Simulation summary

| crystal | system | method | remark | G(reactant complex) − G(separated reactants) at 25 °C [kJ/mol] | first transition-state free energy referenced to the reactants at infinite separation (silicon–oxygen bond formation, 25 °C) [kJ/mol] | Gibbs energy of the addition intermediate at 25 °C measured from the isolated reactants [kJ/mol] | G_rel of TS2 (H–O formation + Si–H scission + O–O scission + H transfer, 25 °C, zero at isolated reactants) [kJ/mol] | relative free energy of the product complex (PC) at 25 °C, with the sum of the isolated reactants set to zero [kJ/mol] |
|---|---|---|---|---|---|---|---|---|
| reaction in water in which HO2⁻ oxidizes the Si-H bond of Si(GeH3)(SiH3)(OH)-H (a molecular model of SiGe) | 3 additional explicit water molecules, 1 M etchant, stepwise oxidation | PBE0-D3(BJ)/SMD//B3LYP-D4 | this method missed its lab check | -16.2 | 22.7 | -1.1 | 38.9 | -444.6 |